{"formula": "gas-phase dissociation Ti(vinyl)(NMe2)3⁻ → Ti(vinyl)(NMe2)2 + NMe2⁻", "xc": "ωB97M-V//ωB97X-D3(BJ)", "remark": "not checked against measurements", "D(0 K) [eV]": 3.45}
{"formula": "SiH₃Cl adsorbate on RuSi(110) in the CsCl structure, terminated by both Ru and Si, carrying 12.3 preadsorbed F per nm²", "case": "0.97 nm² surface supercell", "xc": "rev-vdW-DF2", "remark": "the surface itself rearranges; the layer rearranges into a lower form than its reference; an adsorbed state may be short-lived; it may split as it lands; the layer has a lower arrangement that the search missed; may include a further rebuilding of the surface", "q_Bader(ads) [e]": 0.16, "work function change upon adsorption, ΔΦ [eV]": -0.23, "ω_max of the adsorbate (harmonic) [1/cm]": 2227}
{"formula": "polar o-Hf₀.₅Zr₀.₅O₂ co-doped on the cation sublattice with Sr (3.12%) and W (3.12%)", "case": "fully relaxed at zero stress, one Hf₁₅Zr₁₅SrWO₆₄ special quasirandom structure, uniform switching path that exchanges the polar and spacer layers", "xc": "DFT-LDA", "remark": "not checked against measurements", "polarization reversal barrier [meV per formula unit]": 45.4, "ΔE between final and initial polarization states, E_final − E_initial, with dopants kept on their original sites [meV per formula unit]": -0.2, "Psp (half the switching charge along c) [μC cm⁻²]": 55.7}
{"formula": "HBr-modified α-Al₂O₃(11̄02) (8.2 molecules/nm² adsorbed on the bare surface)", "case": "surface unit cell of 1.22 nm²", "xc": "r2SCAN+rVV10", "remark": "a rebuilt layer, which a real surface needn't reach", "q_O from Bader analysis before modification, averaged over surface O that will bond to 1 added H [e]": -1.71, "average Bader charge on surface O atoms with 1 added H, after surface modification [e]": -1.54, "mean d(O–Al) of intact back bonds, pre-modification, surface O receiving 1 added H [Å]": 1.870, "mean d(O–Al) of intact back bonds, post-modification, surface O with 1 added H [Å]": 1.955}
{"formula": "Ge at the Σ11 (113)[11̄0] STGB in bcc Mo", "case": "most stable site, solute coverage of 1 atom per 0.99 nm²", "xc": "r2SCAN meta-GGA", "distance from the Ge solute to the nearest Mo atom [Å]": 2.52, "net Bader charge of the Ge solute [e]": -0.73, "Voronoi cell volume of the Ge solute [Å^3]": 14.6}
{"formula": "clean Pt(111) surface", "case": "surface Pt atom (bonded to 9 Pt, and to Cl of the adsorbate; level with the adsorbate-free surface's top heavy atom; one of 3 alike) beside the adsorbed product of the step TiCl4 → TiCl3* + Cl*, areal coverage of 0.94 per square nanometer", "xc": "PBEsol ΔSCF on r2SCAN+rVV10 geometries", "remark": "its lab check passed, but had no case like this; the program warned about the relaxation's electronic state; the product may have lower forms", "Pt 4f7/2 BE (vs. EF, one-point calibration to experiment) [eV]": 70.92, "EB(Pt 4f7/2) − EB(substrate Pt 4f7/2) [eV]": -0.15}
{"formula": "reaction SiH₃Cl* → SiH₃* + Cl* on Si-terminated PtSi(011) (axes b < a < c) precovered with 17.7 Pt per nm²", "case": "1.58 nm² surface supercell", "xc": "rev-vdW-DF2", "remark": "this method missed its lab check on clean surfaces' barriers; an adsorbed state may be short-lived; it may split as it lands; the path may rise further; only an estimate, as no saddle converged; further bonds break past the saddle; the top lies below the separated reactants or products", "Ea from the adsorbed reactant [eV]": -0.04}
{"formula": "reaction Ru(chd)(CO)₃* → Ru(cyclo[CH₂CHCHCHCHCH])(CO)₃* + H* on Ru(101̄5) precovered with 5.9 CO per nm²", "case": "1.69 nm² cell, chd: 1,3-cyclohexadiene", "xc": "optB88-vdW//rev-vdW-DF2", "remark": "the same calculation in rev-vdW-DF2 missed its lab check on clean surfaces' barriers; the barrier may be far too high, as the path may not begin at the reactant's lowest pose", "Ea from the adsorbed reactant [eV]": 1.67}
{"formula": "hydroxylated α-cristobalite SiO₂(101) (4.9 OH/nm², single silanols)", "case": "etch step (*O)3Si(CH3) + H2O(g) → (*O)2Si(CH3)(OH) + *OH (H2O breaking the Si-O back bond), 1.63 nm² supercell", "xc": "HSE06-D3(BJ)//r2SCAN+rVV10 with a CCSD(T) cluster correction", "remark": "r2SCAN+rVV10 missed its lab check on barriers", "energy barrier from the adsorbed reactants to the transition state [eV]": 2.38}
{"formula": "melt-quenched amorphous InGaZnO₄ (quench rate 3 K/ps)", "case": "O atom (of those within 4 Å) whose 1s level changes most at an O vacancy (charge 0)", "xc": "LAK with a full core hole on r2SCAN geometries", "remark": "such values missed their lab check; a learned potential made the glass; some sites may ionize in a larger cell; some sites include a lasting rearrangement of the glass", "site-averaged O K-edge onset shift ΔE_onset for O bonded to 1 In and 2 Ga (5 sites, relative to the same atom in the defect-free cell) [eV]": -0.31, "average defect-induced shift in the absorption onset of the O K edge, same atom with and without the defect, for the 6 absorbing sites bonded to 1 In, 1 Ga and 1 Zn [eV]": -0.44, "first-moment (centroid) shift ΔE of the O K-edge absorption versus the same atom in the defect-free host, mean for 31 sites [eV]": -0.04, "minimum signed shift among 31 sites of the O K-edge NEXAFS centroid from that of the same atom in the defect-free cell [eV]": -0.41, "shift of the intensity-weighted mean energy of the oxygen K-edge absorption from the same atom's defect-free value, maximum over 31 sites [eV]": 0.37}
{"formula": "elementary step *SiH₃CH₃ → *SiH₂CH₃ + *H on Si-terminated C54-TiSi₂(111) in the presence of 3.7 preadsorbed N(CH₃)₂ per nm²", "case": "1.36 nm² surface supercell", "xc": "r2SCAN+rVV10//rev-vdW-DF2", "remark": "not checked against measurements", "ΔrE for separately adsorbed species [eV]": -0.22}
{"formula": "amorphous In-Ga mixed oxide with a molar In-to-Ga ratio of 1:2", "case": "O atom (bonded to 3 In and 1 Ga at 1.91 to 2.21 Å), no defects, quench #5", "xc": "LAK on r2SCAN geometries", "remark": "such values missed their lab check; a learned potential made the glass", "¹⁷O quadrupole coupling C_Q (eQV_zz/h) [MHz]": 1.29}